Simulation summary

Formula; Symmetry; Case; Functional; Remark; Result
bare Mo(110); -; "Ga atom (in C4H10Ga; bonded to 2 C, and to 4 Mo of the surface) of reacted GaEt3 (split into C4H10Ga (on Mo) and C2H5 (on Mo)), coverage 0.89 per nm²"; PBEsol ΔSCF on r²SCAN+rVV10 geometries; "not checked against measurements; other products may be lower"; core-level Ga 2p3/2 binding-energy shift (relative to Ga bonded to 3 C in gaseous GaEt3, after adding the adsorbate-free surface's work function) -1.92 eV
OH-terminated α-quartz SiO2(0001) (9.7 geminal silanols/nm²); -; "etch step (*O)SiF3 + HCl(g) → *OH + SiClF3(g) (HCl breaking the last Si-O back bond; once the site has reacted with 1 HF), 1.44 nm² supercell"; ωB97M-V//r²SCAN+rVV10 with a CCSD(T) cluster correction; r2SCAN+rVV10 missed its lab check on barriers; "activation barrier (from the adsorbed state) 1.70 eV; transition-state energy (relative to the separated reactants) 1.50 eV; reverse barrier (from the adsorbed products) 1.54 eV; overall barrier (largest rise from any state to a later one, desorption included) 1.70 eV"
Al2Ti; Cmmm; r2SCAN structure, axes a < c < b; DFT-r2SCAN; -; "product ρλ of resistivity and mean free path (constant mean free path, along a) 14.6 ×10⁻¹⁶ Ω m²; product ρλ of resistivity and mean free path (constant mean free path, along b) 19.7 ×10⁻¹⁶ Ω m²; product ρλ of resistivity and mean free path (constant mean free path, along c) 24.6 ×10⁻¹⁶ Ω m²; product ρλ of resistivity and mean free path (constant mean free path, from the conductivity's mean over directions) 18.8 ×10⁻¹⁶ Ω m²"
gaseous SOF2; -; name: thionyl fluoride; PBE0-D3(BJ)//ωB97X-D3(BJ); not checked against measurements; "vertical ionization energy 12.45 eV; adiabatic ionization energy 12.01 eV; anion vertical detachment energy 3.61 eV"
single Ti atom on Se-deficient freestanding monolayer 1H-MoSe2, one Se atom removed from the top surface; -; -; r²SCAN+rVV10; this method missed its lab check; "binding energy (at its deepest site, against the free atom, positive if bound) 5.20 eV; energy relative to the free atom (at the transition state for passing through) -1.55 eV; energy relative to bulk Ti (at its deepest site) -0.33 eV; energy relative to bulk Ti (at the transition state for passing through) 3.33 eV; energy relative to an adatom on the pristine sheet (at its deepest site) -3.22 eV; energy relative to an adatom on the pristine sheet (at the transition state for passing through) 0.43 eV"
free-standing (011) slab of nonpolar orthorhombic (Pbcn) Hf0.5Zr0.5O2 with 8 cation layers; -; indices in the a, b, c = 4.9, 5.7, 5.2 Å setting, Hf/Zr alternating plane by plane, adsorbate-free; r²SCAN+rVV10; not checked against measurements; "surface energy (mean of both faces) 1.94 J/m2; energy relative to the bulk monoclinic (P21/c) phase 711.1 meV per cation; energy of the crystal that it was cut from relative to the bulk monoclinic (P21/c) phase 131.9 meV per cation; magnitude of the difference between its faces' vacuum levels 0.28 eV"
TiFe; Pm-3m; r2SCAN structure; PBEsol + Boltzmann transport with a constant mean free path; not checked against measurements; "transverse orbital magnetoresistance Δρ/ρ (averaged over three axes, with field times mean free path at 100 T nm) 0.91 %; transverse orbital magnetoresistance Δρ/ρ (averaged over three axes, with field times mean free path at 1000 T nm) 38 %; longitudinal orbital magnetoresistance Δρ/ρ (averaged over three axes, with field times mean free path at 100 T nm) 0.048 %; longitudinal orbital magnetoresistance Δρ/ρ (averaged over three axes, with field times mean free path at 1000 T nm) 0.95 %"
reaction RhCp(CO)2* + H* → Rh(CO)2* + CpH* on Si-terminated MnP-type RhSi(011) (axes b < a < c); -; -; optB88-vdW//rev-vdW-DF2; "the same calculation in rev-vdW-DF2 missed its lab check; the path may rise further; a lower path, on which other bonds change too, may exist; only an estimate, as no saddle converged"; activation barrier from the separately adsorbed reactants 1.13 eV
InGaZnO4 (amorphous, quench rate = 3 K/ps); -; "O atom (of a hydroxyl; neighbours Ga at 1.86 Å (which has 4 O), Zn at 1.95 Å (2 O); H at 0.993 Å; 0.99 Å from the defect) at interstitial H (charge -1; as a hydroxyl; nearest metals Ga at 2.4 Å, Zn at 2.5 Å, Ga at 2.5 Å, Zn at 2.7 Å and Zn at 2.8 Å)"; DFT-r2SCAN; "not checked against measurements; a learned potential made the glass; it may ionize in a larger cell; metals trap two of the electrons, and in HSE06 such forms are almost never as stable as charge +1; includes a lasting rearrangement of the glass; without the cell's charged background, about 0.2 eV higher per unit of positive charge; with the core hole its sign may differ"; "initial-state O 1s binding-energy shift (relative to its element's mean in the defect-free film) 0.04 eV; initial-state O 1s binding-energy shift (relative to the same atom without the defect) -0.52 eV"
gas-phase dissociation Ni(CO)3(SMe2)⁺ → Ni(CO)3⁺ + Me2S; -; -; ωB97M-V//ωB97X-D3(BJ); "not checked against measurements; far from the other functionals; the double hybrid and the other functionals disagree"; dissociation energy at 0 K 1.50 eV
CsCl-type NiAl(110)/3.4 N atoms per nm²/CsCl-type NiAl(110) junction; -; bottom layer named first, in-plane close-packed directions parallel; DFT-PBEsol; "the same calculation in r2SCAN missed its lab check; an idealized interface"; work of separation (at the weakest cut) 3.00 J/m²
face-centered cubic elemental lead; -; structure optimized with r2SCAN; LAK; -; mean Fermi velocity 14.8 ×10⁵ m/s
bare W(110) slab; -; "reaction [C2H6N]* + AlMe3 → Me* + [C2H6N]AlMe2 (AlMe3 = trimethylaluminium) at a full inhibitor layer of bis(dimethylamino)dimethylsilane (bound by SiMe2(NMe2)2 → SiC4H12N* + C2H6N*; 1.3 per nm²), 1.48 nm² supercell, gas pressure 10 Pa"; transition-state theory on r²SCAN+rVV10; "not checked against measurements; from a constrained structure, not a true saddle; with estimated vibrations"; "log10 of the net rate per site in s⁻¹, ignoring competing reactions (150 °C) 4.4; log10 of the net rate per site in s⁻¹, ignoring competing reactions (250 °C) 4.4; log10 of the net rate per site in s⁻¹, ignoring competing reactions (350 °C) 4.3"
non-crystalline HfO2 with 6.7 surface OH groups per square nanometer; -; "HfCl4 adsorbed on a full inhibitor layer of benzenethiol (bound by PhSH + OH* → C6H5S* + H2O; 4.2 per nm²), 1.19 nm² supercell, gas pressure 10 Pa"; transition-state theory on rev-vdW-DF2//r²SCAN+rVV10; "not checked against measurements; one patch of a glass that a learned potential made; with estimated vibrations"; log10 of the equilibrium fractional coverage by the intact molecule, ignoring reactions (250 °C) -12.1
gaseous HfF4(SMe2); -; name: (dimethyl sulfide)tetrafluorohafnium; binary-encounter-Bethe (BEB) theory on Hartree-Fock orbitals with an ωB97M-V threshold; "not checked against measurements; Hartree-Fock's electronic state may differ from DFT's"; "electron-impact ionization rate coefficient (Maxwellian electrons, kT = 2 eV) 1.4e-16 m³/s; electron-impact ionization rate coefficient (Maxwellian electrons, kT = 3 eV) 1.4e-15 m³/s; electron-impact ionization rate coefficient (Maxwellian electrons, kT = 5 eV) 1.1e-14 m³/s; electron-impact ionization rate coefficient (Maxwellian electrons, kT = 10 eV) 7.5e-14 m³/s"
gas-phase dissociation HfEt(NMe2)2 → Hf(NMe2)2 + C2H5; -; -; PBE0-D3(BJ)//ωB97X-D3(BJ); not checked against measurements; bond dissociation energy at 0 K 2.79 eV